Calculated properties

At the TASK level, near-interfacial O_i defect in an a-Al2O3/a-InGa3Zn2O8 stack (within amorphous InGa3Zn2O8, 0.2 Å off interface 1, attached to 1 O in charge state q = +2, to 2 Ga and 2 Zn in charge state q = -2) (remark: one site in one model; the glass itself may hold the carrier; the defect moves or rebonds away from this site; its depth differs with its charge; the same calculation in HSE06 missed its lab check) shows a 0/-2 CTL referenced to the VBM of amorphous InGa3Zn2O8 of 0.56 eV.

According to DFT (r2SCAN), C_O defect near the interface between amorphous HfO2 and the amorphous InGa3Zn2O8 beneath it (in the amorphous InGa3Zn2O8, 1.9 Å away from interface 1) (remark: one site in one model; one charge is only metastable; includes a wider rearrangement of the stack; the same calculation in HSE06 missed its lab check) has a +4/+3 CTL referenced to the VBM of amorphous InGa3Zn2O8 of 3.08 eV, a +2/+1 CTL referenced to the VBM of amorphous InGa3Zn2O8 of 3.84 eV and a 0/-1 CTL referenced to the VBM of amorphous InGa3Zn2O8 of 3.29 eV.